Computed values

When monoclinic KAgSrCl₄ (P2₁/m) is calculated with DFT-r2SCAN, the r2SCAN band gap without spin-orbit coupling is 3.82 eV. When monoclinic BaHI₂ (C2/m) is calculated with DFT-r2SCAN, the r2SCAN band gap without spin-orbit coupling is 4.05 eV. We ran DFT-r2SCAN on trigonal CsNaB₂Cl₈ (P-3) and found that its r2SCAN band gap without spin-orbit coupling is 6.69 eV. When orthorhombic Na₃PaO₄ (Cmmm) is calculated with DFT-r2SCAN, the r2SCAN band gap without spin-orbit coupling is 3.35 eV.